Calculated properties

r²SCAN+rVV10 run on CuMnSnTe3 (P21/m) finished: atomic volume = 26.6 Å3/atom
r²SCAN+rVV10 run on I1 P1 Zn2 (I-42d) finished: atomic volume = 25.2 Å3/atom
DFT-r2SCAN run on Ag2 C1 Sc2 (R-3m) finished: atomic volume = 17.3 Å3/atom
r²SCAN+rVV10 run on Cd2 Rb2 S1 Se2 (C2/m) finished: atomic volume = 30.7 Å3/atom
DFT-r2SCAN run on Ag2 Au4 Zn5 (C2/m) finished: atomic volume = 16.7 Å3/atom
DFT-r2SCAN run on Er(HSO4)3-II finished: atomic volume = 11.5 Å3/atom
r²SCAN+rVV10 run on C14H10CuO4 (P21/c) finished: atomic volume = 9.7 Å3/atom
DFT-r2SCAN run on Al1 Nb2 Rh5 (Pbam) finished: atomic volume = 14.6 Å3/atom